Calculated properties

When ordered Mg0.5Hg0.5S (Pmc2_1) is calculated with DFT (LDA), the calculated VBM–CBM gap is 1.22 eV.

When HfFe5 (Cmmm) is calculated with HSEsol, the calculated VBM–CBM gap is 0.00 eV.

In experiments on WC (Fm-3m), the band gap is 0 eV (cubic, a metal, no gap). When WC (Fm-3m) is calculated with DFT-PBEsol, the calculated VBM–CBM gap is 0.00 eV.

As measured, MgSiO3 (enstatite, Pbca) has a band gap of 8.8 eV (300 K, normal-incidence specular reflectance). When MgSiO3 (R32) is calculated with hybrid DFT (HSE06), the calculated VBM–CBM gap is 7.25 eV.

When Cs2Ge2BrCl5 (Cm) is calculated with DFT (r2SCAN), the calculated VBM–CBM gap is 2.99 eV.

When Cu3AgBr4Cl4 (C2/m) is calculated with DFT (LDA), the calculated VBM–CBM gap is 0.00 eV.

We ran r2SCAN+D3(BJ)-ATM+SOC on ScSF (P4/nmm) and found that its calculated VBM–CBM gap is 1.05 eV.

When InAl5P3Bi3 (P3m1) (at the lattice parameters of InAl5P3Sb3) is calculated with DFT (r2SCAN), the calculated VBM–CBM gap is 0.00 eV.